First-principles data

## WSO<sub>6</sub> (R-3)
r2SCAN meta-GGA results
average electron effective mass: 0.98 m₀

## ScAlO<sub>3</sub> (scandium aluminate) (Cm)
r2SCAN meta-GGA results
average electron effective mass: 2.00 m₀

## Si<sub>2</sub>SnC (P31m)
r2SCAN meta-GGA results
average electron effective mass: 0.36 m₀

## GeSb<sub>2</sub>SeTe<sub>3</sub> (R3m)
r2SCAN meta-GGA results
remark: doubtful
average electron effective mass: 0.13 m₀

## Ge<sub>2</sub>SSe (P2<sub>1</sub>/m)
DFT-LDA results
average electron effective mass: 0.24 m₀

## ScAlN<sub>2</sub> (Cm)
DFT-LDA results
remark: doubtful: it relaxed to a cell whose proportions differ from the given one's by over 8%
average electron effective mass: 0.59 m₀

## glaserite-type K3NaSe2O8 (P-3m1)
r2SCAN+rVV10 results
average electron effective mass: 0.55 m₀

## MgSnZn<sub>8</sub>O<sub>10</sub> (P-4)
DFT (PBEsol) results
average electron effective mass: 0.43 m₀

## YScInAlN<sub>4</sub> (Pm)
vdW-DF results
average electron effective mass: 0.37 m₀

## Lu<sub>2</sub>AlGaO<sub>6</sub> (R3)
DFT-LDA results
average electron effective mass: 0.37 m₀

## Pb<sub>5</sub>SeTe<sub>4</sub> (C2/m)
DFT (PBE) results
remark: doubtful
average electron effective mass: 0.13 m₀

## YInAl<sub>10</sub>N<sub>12</sub> (P-1)
LAK results
average electron effective mass: 0.60 m₀